compound	space group	method	mixing energy relative to SnSi<sub>3</sub> and SnGe<sub>3</sub> in the P3m1 structure [meV per atom]
SnSi2Ge	P3m1	GFN1-xTB (tight binding)	-27.62